Calculated properties

| Compound | Symmetry | Case | Functional | Result |
|---|---|---|---|---|
| hafnium zirconium titanium oxide Hf2ZrTiO8 | P-42m | titanium-site niobium, sublattice concentration 1/4 | rev-vdW-DF2 | M_tot per cell 1 Bohr magnetons; largest local magnetic moment (spin contribution) 0.745 Bohr magnetons |
| La2RhSn4 | Amm2 | (110) surface, 8.1 Å film | r2SCAN+SOC | work function 3.56 eV |
| intermetallic SrNiCuZn | R3m | zinc-site lithium, sublattice concentration 1/8 | GGA-PBEsol | electronic density of states near the Fermi level (within about 0.4 eV) 0.501 states/eV per atom |
| niobium vanadium germanide Nb4VGe3 | I4/mcm | - | r²SCAN | ΔEf -0.55 eV atom⁻¹ |